Simulation summary

According to PET-OMAD-S (machine-learned potential), neutral V_Zn (next to 3 S and 1 Se) in ordered ZnS0.4Se0.2Te0.4 (space group R3m) (pure-element reservoirs, 40-atom supercell) has an E_f of 2.7 eV.
At the DFT-PBEsol level, MnCo4 (space group I4/m) (remark: doubtful) shows a lowest Γ-point phonon frequency excluding acoustic modes (imaginary reported as negative) of 213.9 cm-1.